First-principles data

formula	space group	method	remark	result
Lu₄PdGa₁₂	Im3̄m	r2SCAN meta-GGA	metallic, and in good metals electrons carry most of the heat	electronic part of the thermal conductivity at 300 K derived from the electrical resistivity via the W–F law 29 W/m-K; B/G 1.57; vl 4.31 km/s; vt 2.53 km/s; average speed of sound 2.80 km/s; Debye characteristic temperature 320 K; theoretical minimum κL 0.77 W/m-K
CaYAu₂Ga₄	Amm2	r2SCAN meta-GGA	metallic, and in good metals electrons carry most of the heat	electronic part of the thermal conductivity at 300 K derived from the electrical resistivity via the W–F law 31 W/m-K; B/G 1.66; vl 4.31 km/s; vt 2.49 km/s; average speed of sound 2.76 km/s; Debye characteristic temperature 307 K; theoretical minimum κL 0.72 W/m-K
Ba₂Zn₂GeSi	P6̄m2	r2SCAN meta-GGA	metallic, and in good metals electrons carry most of the heat	electronic thermal conductivity at 300 K from the Wiedemann–Franz law (PBEsol) 10 W/m-K; B/G 1.39; vl 4.24 km/s; vt 2.57 km/s; average speed of sound 2.84 km/s; Debye characteristic temperature 281 K; theoretical minimum κL 0.58 W/m-K
YTaC₂	R3̄m	r2SCAN meta-GGA	metallic, and in good metals electrons carry most of the heat	electronic part of the thermal conductivity at 300 K derived from the electrical resistivity via the W–F law 19 W/m-K; B/G 1.34; vl 6.90 km/s; vt 4.22 km/s; average speed of sound 4.66 km/s; Debye characteristic temperature 588 K; theoretical minimum κL 1.5 W/m-K
NiB	Pnma	r2SCAN meta-GGA	metallic, and in good metals electrons carry most of the heat	electronic part of the thermal conductivity at 300 K derived from the electrical resistivity via the W–F law 49 W/m-K; B/G 2.25; vl 7.75 km/s; vt 4.10 km/s; average speed of sound 4.58 km/s; Debye characteristic temperature 684 K; theoretical minimum κL 2.2 W/m-K
Ti₄C₂AsSe	P6̄m2	r2SCAN meta-GGA	metallic, and in good metals electrons carry most of the heat	electronic part of the thermal conductivity at 300 K derived from the electrical resistivity via the W–F law 23 W/m-K; B/G 1.47; vl 7.68 km/s; vt 4.59 km/s; average speed of sound 5.08 km/s; Debye characteristic temperature 637 K; theoretical minimum κL 1.7 W/m-K
CuSn₂	Fm3̄m	r2SCAN meta-GGA	metallic, and in good metals electrons carry most of the heat	electronic part of the thermal conductivity at 300 K derived from the electrical resistivity via the W–F law 96 W/m-K; B/G 5.74; vl 3.44 km/s; vt 1.29 km/s; average speed of sound 1.47 km/s; Debye characteristic temperature 156 K; theoretical minimum κL 0.43 W/m-K
BaSrPdSi	R3m	r2SCAN+rVV10	metallic, and in good metals electrons carry most of the heat	charge-carrier thermal conductivity LσT at 300 K calculated with r²SCAN 13 W/m-K; B/G 2.73; vl 2.69 km/s; vt 1.34 km/s; average speed of sound 1.50 km/s; Debye characteristic temperature 137 K; theoretical minimum κL 0.28 W/m-K
Li₂CuAs	P6₃/mmc	r2SCAN meta-GGA	metallic, and in good metals electrons carry most of the heat	electronic part of the thermal conductivity at 300 K derived from the electrical resistivity via the W–F law 19 W/m-K; B/G 1.36; vl 5.12 km/s; vt 3.12 km/s; average speed of sound 3.44 km/s; Debye characteristic temperature 417 K; theoretical minimum κL 1.0 W/m-K
L10 PdPt	P4/mmm	r2SCAN meta-GGA	metallic, and in good metals electrons carry most of the heat	electronic part of the thermal conductivity at 300 K derived from the electrical resistivity via the W–F law 77 W/m-K; B/G 3.60; vl 4.29 km/s; vt 1.93 km/s; average speed of sound 2.18 km/s; Debye characteristic temperature 262 K; theoretical minimum κL 0.74 W/m-K
ZrAgZn	P6₃/mmc	r2SCAN meta-GGA	metallic, and in good metals electrons carry most of the heat	electronic part of the thermal conductivity at 300 K derived from the electrical resistivity via the W–F law 22 W/m-K; B/G 2.59; vl 4.50 km/s; vt 2.27 km/s; average speed of sound 2.54 km/s; Debye characteristic temperature 291 K; theoretical minimum κL 0.74 W/m-K
MgCuAl	Imma	r2SCAN meta-GGA	metallic, and in good metals electrons carry most of the heat	electronic part of the thermal conductivity at 300 K derived from the electrical resistivity via the W–F law 120 W/m-K; B/G 1.46; vl 6.54 km/s; vt 3.91 km/s; average speed of sound 4.33 km/s; Debye characteristic temperature 516 K; theoretical minimum κL 1.3 W/m-K